[DFT-HSE06] 4H-SiC, phosphorus–scandium defect pair (P_Si–Sc_Si), 4H polytype, charge +1, spin 1/2, on the quasi-cubic site of Si and the quasi-cubic site of Si, about C1 symmetry, nucleus: C with 4 Si at 1.88 to 1.90 Å, 2.8 Å from the atom with the most spin: principal ¹³C hyperfine value (smallest in size) = 2.62 MHz, principal ¹³C hyperfine value (middle in size) = 2.76 MHz, principal ¹³C hyperfine value (largest in size) = 28.5 MHz, core-polarization part of the isotropic ¹³C hyperfine coupling = -9.48 MHz
[DFT-HSE06] diamond (C), substitutional ruthenium dopant, charge -1, spin 1/2, about C3v symmetry, nucleus: C with 4 C at 1.54 to 1.56 Å, 3.1 Å from the atom with the most spin, mean of 3 alike: principal ¹³C hyperfine value (smallest in size) = 8.44 MHz, principal ¹³C hyperfine value (middle in size) = 8.56 MHz, principal ¹³C hyperfine value (largest in size) = 10.2 MHz, core-polarization part of the isotropic ¹³C hyperfine coupling = 0.02 MHz
[DFT-HSE06] HfZrO₄ in Pc, carbon–tungsten defect pair (C_O–W_Hf), polar orthorhombic phase, Hf and Zr in alternate (001) planes, charge +1, spin 1/2, on the O site with 2 Hf and 1 Zr at a mean 2.11 Å, about C1 symmetry, nucleus: C with 1 W at 1.85 Å, 1 Hf at 2.36 Å and 1 Zr at 2.36 Å, part of the defect and with the most spin (remark: this charge is never the stable one): principal ¹³C hyperfine value (smallest in size) = -12.8 MHz, principal ¹³C hyperfine value (middle in size) = -14.6 MHz, principal ¹³C hyperfine value (largest in size) = 118 MHz, core-polarization part of the isotropic ¹³C hyperfine coupling = -50.7 MHz